r2SCAN run on Bi2 Ti4 V1 (space group I4/mcm, no. 140) finished: resistivity–mean free path product along the worst axis = 56.6 ×10⁻¹⁶ Ω m²